Calculated properties

crystal; case; method; remark; mean energy of the majority-spin Pb p level in the conduction band (above the valence band edge) [eV]; bottom of the majority-spin Pb p level in the conduction band (above the valence band edge) [eV]; top of the majority-spin Pb p level in the conduction band (above the valence band edge) [eV]; filling of the majority-spin Pb p level in the conduction band [%]; share on Pb of the majority-spin Pb p level in the conduction band [%]
Pb-doped AlN (P63mc, 2.78% of Al sites substituted, 1.3×10²¹ cm⁻³); periodically doped with neutral impurities, r2SCAN cell parameters from before doping, excluding SOC; LAK on r²SCAN geometries; not checked against measurements; 5.86; 5.64; 6.06; 0.0; 32